First-principles data

crystal	symmetry	theory	surface energy σ [J/m²]
Ti5FeSb6(10-10)	P-3m1	r²SCAN	1.07